Computed values

Task: estimate the DFT (r2SCAN) result for phosphorus impurity at the CSL Σ3 (111)[1-10] symmetric tilt boundary in face-centred cubic rhodium (substituting for Rh on the boundary plane, one solute atom per 0.75 nm²) (remark: this method missed its lab check).
Answer: E_seg vs. substitutional solute in bulk Rh (E_seg < 0: segregation favored) -0.07 eV